At the r2SCAN+rVV10//rev-vdW-DF2 level, the reaction Ru(hfac)2(CO)2* → Ru(CF3C(O)CC(CF3)O)(hfac)(CO)2* + H* on Ru(0001) precovered with 15.7 Zn per nm² (1.59 nm² cell, hfac: hexafluoroacetylacetonate) (remark: the same calculation in rev-vdW-DF2 missed its lab check on clean surfaces' barriers; the barrier may be too high, as the path starts above the reactants' lowest state) shows an activation barrier from the adsorbed reactant of 2.24 eV and an energy of the transition state relative to the gas-phase reactant of 1.60 eV.
According to rev-vdW-DF2, dissociation of adsorbed H2O2 into 2 OH* on Ir(111) precovered with 1.9 EtCp nm⁻² (1.61 nm² surface supercell) (remark: this method missed its lab check on clean surfaces' barriers) has an activation barrier from the adsorbed reactant of 0.02 eV and a reverse activation barrier from the separately adsorbed products of 2.45 eV.
According to r2SCAN+rVV10//rev-vdW-DF2, the reaction Rh(hfac)(CO)2* → Rh(CF3C(O)CC(CF3)O)(CO)2* + H* on Rh(111) precovered with 7.6 H per nm² (1.57 nm² cell, hfac: hexafluoroacetylacetonate) (remark: the same calculation in rev-vdW-DF2 missed its lab check on clean surfaces' barriers; the slab's lower magnetic state isn't used) has an activation barrier from the adsorbed reactant of 1.43 eV, an energy of the transition state relative to the gas-phase reactant of -2.46 eV and an energy of the transition state less that on the clean surface, both relative to the gas of 0.31 eV.
At the r2SCAN+rVV10//rev-vdW-DF2 level, the surface reaction Si2H6_ads → SiH3SiH2_ads + H_ads on Mo(321) with 6.3 × 10¹⁴ cm⁻² of preadsorbed I (1.11 nm² surface supercell) (remark: the same calculation in rev-vdW-DF2 missed its lab check on clean surfaces' barriers; the layer rearranges into a higher form than its reference, and a lower one may exist; an adsorbate has partly split; an adsorbed state may be short-lived; it may split as it lands; the saddle is mainly another motion than the bond's breaking) shows an activation barrier from the adsorbed reactant of 0.17 eV.